DFT results

FeNi3 [I4/mmm] (element: Fe) was studied in r2SCAN, contact part, where its contact contribution to the magnetic hyperfine field at the Fe site equals 12.6 T.
Within r2SCAN, contact part, Fe$_{5}$MnSi$_{4}$ [#166] (element: Fe) is found to have a contact contribution to the magnetic hyperfine field at the Fe site of 7.2 T.